We ran r²SCAN on lithium chromium molybdenum sulfide (Li2CrMoS4) (P2/m, monoclinic) and found that its largest local moment is 2.89 Bohr magnetons and its saturation magnetization is 0.52 T.